{"formula": "Ba2GaSnP", "sg": "P21/m", "xc": "r²SCAN+SOC", "remark": "The undoped crystal's own electrons and holes change the coefficient by 10 μV/K or more up to 10¹⁹ per cm³ at 300 K, up to 10²⁰ at 600 K and up to 10²⁰ at 900 K, and the second set's often at heavier doping and lower temperature too. Those values hang on the gap, and on giving electrons and holes the same relaxation time. r2SCAN usually makes a gap too narrow. HSE06 gives these bands a gap of 0.25 eV", "undoped Seebeck coefficient along the third-best conducting direction at 300 K [μV K⁻¹]": -51, "undoped Seebeck coefficient along the third-best conducting direction at 600 K [μV K⁻¹]": -97, "undoped Seebeck coefficient along the third-best conducting direction at 900 K [μV K⁻¹]": -116}
{"formula": "CdZnTeSe", "sg": "R3m", "xc": "HSE06+SOC", "thermopower S (undoped, T = 900 K) [μV K⁻¹]": -473}
{"formula": "magnesium germanium phosphide (MgGeP2)", "sg": "I-42d", "xc": "r²SCAN+SOC", "intrinsic Seebeck coefficient along the a axis at 900 K [μV K⁻¹]": -185, "thermoelectric power of the undoped crystal parallel to the c axis at 900 K [μV K⁻¹]": -282}
{"formula": "ordered Bi2Te2.5S0.5", "sg": "Cm", "xc": "HSE06+SOC", "thermopower S (undoped, T = 300 K) [μV K⁻¹]": -17, "thermopower S (undoped, T = 600 K) [μV K⁻¹]": -14, "thermopower S (undoped, T = 900 K) [μV K⁻¹]": -12}